Calculated properties

Crystal & Space group & Case & Method & Remark & Formation energy E_f [eV] \\
\hline
Ti₅NbAl₂C₄ & P3m1 & V_Al⁰ (next to 6 Al and 6 Ti), vs. pure elements, 48 atoms/cell & DFT (PBEsol) & - & 2.99 \\
La₆AsP₂Te₃ & P1̄ & Pᵢ⁰, vs. pure elements, 36 atoms/cell & PET-OMAD-S (machine-learned potential) & - & 0.43 \\
CaPtAs & P6̄m2 & V_Ca⁰, vs. pure elements, 24 atoms/cell & DFT (PBEsol) & - & 3.97 \\
Sc₃AuO₆ & P1̄ & Au_Sc⁰ (6-fold site), vs. pure elements, 30 atoms/cell & DFT (r2SCAN) & - & 10.12 \\
Nb₁₀Si₆C & P3̄1m & V_Si⁰, vs. pure elements, 34 atoms/cell & DFT (r2SCAN) & - & 3.47 \\
Mn₂Rh₉Cu & P4/mmm & V_Rh⁰ (site 1 of 4), vs. pure elements, 48 atoms/cell & MACE-MPA-0 (machine-learned potential) & - & 1.68 \\
ordered AlP₀.₅As₀.₅ & P4̄m2 & V_P⁰, vs. pure elements, 32 atoms/cell & DFT (r2SCAN) & doubtful: the cell's symmetry or starting geometry may have kept it from a lower structure & 4.87 \\
Zr3C2Si & P63/mmc & neutral Si vacancy, 36-atom cell, from the pure elements & SevenNet-0 (machine-learned potential) & - & 1.63 \\